DFT results

Formula & Space group & System & Functional & Remark & A$_{iso}$(²⁹Si) [MHz] & Silicon-29 dipolar hyperfine coupling constant (A∥ − A$_{iso}$)/2 [MHz] \\
\hline
zinc-blende Si$_{0.5}$Ge$_{0.5}$ & F-43m & interstitial vanadium atom, an ordered alloy, charge +1, spin 2, about Td symmetry, nucleus: Si with 4 Ge at 2.40 Å, 9.91 Å from the atom with the most spin, mean of 12 alike & HSE06 & the ground state is unsure; a mean over unlike nuclei or directions; the isotropic part lacks core polarization & -0.45 & -0.03 \\
ZrSiO4 & I41/amd & F on O's site next to a vacancy of Si, charge 0, spin 1/2, about Cs symmetry, nucleus: Si with 4 O at 1.62 to 1.64 Å, 3.38 Å from the atom with the most spin & HSE06 & the isotropic part lacks core polarization & 0.18 & -0.38 \\
low quartz (silicon dioxide) & - & $\mathrm{Hf_{Si}}$-$\mathrm{B_{Si}}$ complex, charge 0, spin 1/2, about C1 symmetry, nucleus: Si with 4 O at 1.60 to 1.65 Å, 3.02 Å from the atom with the most spin & r2SCAN on HSE06 geometries & the isotropic part lacks core polarization & 14.8 & -0.62 \\
β-silicon nitride & - & $\mathrm{Os_{Si}}$, charge +2, spin 1, about Cs symmetry, nucleus: Si with 4 N at 1.70 to 1.79 Å, 3.17 Å from the atom with the most spin & DD-PBE0 on HSE06 geometries & the ground state is unsure; the isotropic part lacks core polarization & -2.07 & -0.88 \\
diamond cubic Si & Fd-3m & In on Si's site next to interstitial Cr, charge 0, spin 5/2, about C3v symmetry, nucleus: Si with 3 Si at 2.33 to 2.37 Å, 1 In at 2.60 Å and 1 Cr at 2.81 Å, 2.81 Å from the atom with the most spin, mean of 3 alike & r2SCAN on HSE06 geometries & the isotropic part lacks core polarization & -0.46 & -1.64 \\
monoclinic zirconium dioxide & P2$_1$/c & $\mathrm{Si_{Zr}}$-$\mathrm{C_{O}}$ complex, charge +1, spin 1/2, on the O site with 4 Zr at a mean 2.21 Å, about C1 symmetry, nucleus: Si with 3 O at 1.64 to 1.67 Å and 1 C at 1.86 Å, part of the defect, 1.86 Å from the atom with the most spin & PBEsol on HSE06 geometries & this charge is never the stable one; the isotropic part lacks core polarization & 31.7 & -3.43 \\
zinc-blende silicon carbide & - & $\mathrm{Fe_{Si}}$, 3C polytype, charge +1, spin 1/2, about D2d symmetry, nucleus: Si with 4 C at 1.88 to 1.91 Å, 3.1 Å from the atom with the most spin, mean of 8 alike & HSE06 & the ground state is unsure; may be spin-contaminated; the isotropic part lacks core polarization & -11.5 & -0.79 \\
ferroelectric orthorhombic hafnia & - & $\mathrm{Si_{Hf}}$-$\mathrm{C_{O}}$ complex, charge +1, spin 1/2, on the O site with 4 Hf at a mean 2.18 Å, about C1 symmetry, nucleus: Si with 3 O at 1.66 to 1.68 Å and 1 C at 1.85 Å, part of the defect, 1.85 Å from the atom with the most spin & DD-PBE0 on HSE06 geometries & the electron may be partly the host's own; the isotropic part lacks core polarization & 35.0 & -2.86 \\
theta-aluminum oxide & - & $\mathrm{Si_{Al}}$-$\mathrm{Si_{Al}}$ complex, charge -1, spin 1/2, on the Al site with 4 O at a mean 1.77 Å and the Al site with 6 O at a mean 1.93 Å, about Cs symmetry, nucleus: Si with 3 O at 1.62 to 1.66 Å and 1 Si at 2.23 Å, part of the defect, 2.23 Å from the atom with the most spin & HSE06 & this charge is never the stable one; the isotropic part lacks core polarization & -185 & -8.16 \\
A-type lanthana & - & $\mathrm{Si_{La}}$, charge 0, spin 1/2, about Cs symmetry, nucleus: Si with 4 O at 1.65 to 1.68 Å, part of the defect, 3.95 Å from the atom with the most spin & DD-PBE0 on HSE06 geometries & this charge is never the stable one; probably depends on the cell's size; the isotropic part lacks core polarization & -16.7 & -0.36 \\
zircon-type hafnium orthosilicate & - & $\mathrm{Si_{Hf}}$-$\mathrm{P_{Si}}$ complex, charge 0, spin 1/2, about C1 symmetry, nucleus: Si with 3 O at 1.75 to 1.78 Å, part of the defect and with the most spin & PBEsol on HSE06 geometries & the isotropic part lacks core polarization & -2506 & -41.0 \\
sinoite (disilicon dinitride oxide) & - & $\mathrm{B_{Si}}$-$\mathrm{Al_{Si}}$ complex, charge 0, spin 1, about C1 symmetry, nucleus: Si with 1 O at 1.62 Å and 3 N at 1.66 to 1.82 Å, 3.23 Å from the atom with the most spin & r2SCAN on HSE06 geometries & the isotropic part lacks core polarization & 13.3 & -0.41 \\